## calcium cadmium telluride (Ca4CdTe5) in I4/mmm
r²SCAN results
lowest optical-branch frequency at the BZ center (negative for an imaginary mode): -35.56 cm^-1

## scandium aluminum phosphide (ScAl4P5) in I-4
LDA results
lowest optical-branch frequency at the BZ center (negative for an imaginary mode): 128.0 cm^-1

## Ba3BSbO3 in P6_3/mmc
GGA-PBEsol results
lowest optical-branch frequency at the BZ center (negative for an imaginary mode): 46.43 cm^-1
⟨ε∞⟩: 5.604
average lattice thermal conductivity at 300 K: 1.670 W m-1 K-1
lattice thermal conductivity perpendicular to the c axis at 300 K: 1.737 W m-1 K-1
c-axis κ_lat at 300 K: 1.536 W m-1 K-1
orientation-averaged phonon thermal conductivity at 300 K for isotopically pure material: 1.704 W m-1 K-1

## Mg2LiNS in P4/mmm
PET-OMat-S (machine-learned potential) results
lowest optical-branch frequency at the BZ center (negative for an imaginary mode): 55.09 cm^-1

## potassium barium strontium antimonide (K2BaSrSb2) in P-4m2
r²SCAN results
lowest optical-branch frequency at the BZ center (negative for an imaginary mode): 65.02 cm^-1
⟨ε∞⟩: 5.487
isotropically averaged refractive index n(λ → ∞): 2.342

## Mg-Rh-Ga compound Mg3RhGa2 in Immm, -1% uniaxial strain along [100]
GGA-PBEsol results
lowest optical-branch frequency at the BZ center (negative for an imaginary mode): 73.25 cm^-1

## In3GaAlN5 in R3m
PET-OMat-S (machine-learned potential) results
lowest optical-branch frequency at the BZ center (negative for an imaginary mode): 57.90 cm^-1

## La2Ba2O2S3 in C2/m, on the lattice of Sr2La2O2S3
GGA-PBEsol results
lowest optical-branch frequency at the BZ center (negative for an imaginary mode): 71.40 cm^-1
⟨ε∞⟩: 5.137
isotropically averaged refractive index n(λ → ∞): 2.267